First-principles data

ωB97M-V//ωB97X-D3(BJ) gives the gas-phase electron–RuH(CO)$_2$ collision process yielding the Ru(CO)$_2$⁺ fragment ion, a neutral H atom and 2 free electrons (remark: not checked against measurements) a thermochemical threshold energy at 0 K of 10.02 eV. DD-r2SCAN predicts that silicon-site vanadium in beta-Si$_3$N$_4$ (P6$_3$/m) (total magnetic moment 1 μB for q = 0 and 2 μB for q = -1) has a transition level above valence band (0/-1) of 2.97 eV and a transition level below conduction band (0/-1) of 3.99 eV. optB88-vdW//rev-vdW-DF2 gives SiH$_4$(ads) → SiH$_3$(ads) + H(ads) on TiSi$_2$(111) (C54 phase, Si termination, Ti precoverage 17.6 nm⁻²) (1.36 nm² surface supercell) (remark: the same calculation in rev-vdW-DF2 missed its lab check on clean surfaces' barriers; the program warned about an electronic state; the saddle is mainly another motion than the bond's breaking) an energy of the transition state relative to the gas-phase reactant of -0.46 eV. rev-vdW-DF2 predicts that pseudomorphic Co/Al(110) (remark: the same calculation in r2SCAN+rVV10 missed its lab check on wetting; two layers have merged into one denser, buckled layer; includes a change of the substrate itself; a form with a torn or sheared substrate is lower) has an energy per atom to add monolayer 3 from the unstrained bulk metal of -0.33 eV and an energy to add 3 monolayers together from the unstrained bulk metal, per cell with one atom in each of 0.67 eV. r2SCAN-D4/SMD//B3LYP-D4 predicts that Ta–N bond scission by HF(aq) in the TaO(OH)$_2$-NHTaO(OH)$_2$ cluster model of an oxidized Ta nitride surface (microsolvated by 3 extra waters, 1 mol/L etchant, metal binds the entering ligand first) (remark: this method missed its lab check; B3LYP-D4 and ωB97M-V disagree, so the saddle may be misplaced; a lower path may exist; the metal has fewer neighbors than in many solids, so may react far more easily than its film; the metal may hold too few waters; ωB97M-V's barriers on metals are below measured ones; forms with a further bridge, which can be much lower, were left out) has a Gibbs energy barrier at 25 °C (largest rise from the reactants or any minimum reached first) of 142.7 kJ/mol and a log10 of the Eyring rate per bond in s⁻¹ (25 °C, 1 mol/L of etchant) of -12.2. PBEsol on r2SCAN geometries predicts that Rh substituting for Ta in amorphous Ta$_{36}$Si$_{14}$N$_{50}$ (site average) (remark: not checked against measurements; a learned potential made the glass; only 1 site gave a value) has a substitution energy (against bulk Rh and bulk Ta) of 1.20 eV. r2SCAN+rVV10 predicts that a freestanding (111)-oriented monoclinic HfO$_2$ (P21/c) thin film with a thickness of 5 cation layers (HCl uptake: 3 per 49 Å² per face) (remark: the same calculation in HSE06 missed its lab check; sensitive to the arrangement of H; the k-mesh can miss a band edge) has an ionisation energy (from the bulk band edge, face with the higher vacuum level) of 8.28 eV and an ionisation energy (from the bulk band edge, face with the lower vacuum level) of 8.23 eV. RPBE//rev-vdW-DF2 gives the reaction SiH3SiH2SiH2* → SiH2SiH2* + SiH3* on Si-terminated hexagonal MoSi2(10-11) (remark: not checked against measurements; a bond is so stretched that an adsorbate may be little more than its pieces) a reaction energy (each species adsorbed separately) of -0.68 eV. LC-ωPBE-D3(BJ)/SMD//B3LYP-D4 gives the aqueous cleavage of the Ge-O bond of GeCl(OH)2-OGeH3 (a cluster model of GeO2) by HF (3 further explicit waters, etchant at 1 mol/L, associative path) (remark: this method missed its lab check) a Gibbs energy of the product complex relative to the separated reactants (25 °C) of 14.3 kJ/mol. B3LYP-D4/C-PCM with no outer waters gives [Ta(C$_6$H$_5$O)(OH)$_4$(H$_2$O)] in aqueous solution (octahedral, singlet, ligand bound by 1 phenolic O; ligand, in any protonation state: phenolate) a bond length from Ta to the ligand's phenolic O of 1.990 Å, a shortest bond length from Ta to hydroxide of 1.927 Å, a longest bond length from Ta to hydroxide of 1.967 Å and a bond length from Ta to water of 2.320 Å. optB86b-vdW predicts that a 4-layer stack of WS2 in AbA BcB CaC BcB stacking (sites lettered from the bottom, anions in capitals) (remark: not checked against measurements) has a valence band maximum relative to the vacuum above of -5.325 eV and a conduction band minimum relative to the vacuum above of -4.177 eV. scalar-relativistic CCSD(T) predicts that an isolated system of one neutral silicon atom and one neutral strontium atom (zero of energy at infinitely separated atoms, lowest electronic state obtained) (remark: not checked against measurements) has an interaction energy (1.2 Å apart) of 52.78 eV, an interaction energy (1.3 Å apart) of 35.51 eV, an interaction energy (1.4 Å apart) of 24.06 eV, an interaction energy (1.5 Å apart) of 16.47 eV, an interaction energy (1.6 Å apart) of 11.41 eV and an interaction energy (1.8 Å apart) of 5.644 eV.